crystal; space group; theory; magnetization M [μB per atom]
intermetallic Sr4Pt3Ag; Pmm2, no. 25; r²SCAN; 0.00
magnesium zinc nitride (Mg2ZnN2); I4/mmm, no. 139; r²SCAN; 0.00